First-principles data

four-coordinate vacancy next to Sc in HfO₂ (Δμ(O) = −4.1 eV)
functional: VASP (PBEsol, Makov-Payne)
first-electron relaxation energy: 1.07 eV
optical trap depth of the first electron: 2.54 eV

LaNb3Mo (space group P4/nmm), no spin
functional: DFT-PBE
average volume per atom: 21 A^3/atom